DFT results

TiNi5 (P63/mmc, no. 194) by optB86b-vdW (remark: doubtful: it includes the strain energy of another functional's geometry) => energy relative to the Cmmm structure 119.9 meV/atom
Mo2Co3Al (P4/mmm, no. 123) by DFT-LDA (remark: doubtful: it includes the strain energy of another functional's geometry) => energy relative to the Cmmm structure -83.23 meV/atom
Hf4CO (Imma) by MS-B86bl (remark: doubtful: it includes the strain energy of another functional's geometry) => energy relative to the Cmmm structure 64.33 meV/atom
hexagonal U3O8, input structure: Amm2 (No. 38) by DFT (r2SCAN) (remark: doubtful: the cell's symmetry or starting geometry may have kept it from a lower structure) => energy relative to the Cmmm structure 0.90 meV/atom
Li7Cu (Pmmm, no. 47) by HSEsol (remark: doubtful: it includes the strain energy of another functional's geometry) => energy relative to the Cmmm structure 1.33 meV/atom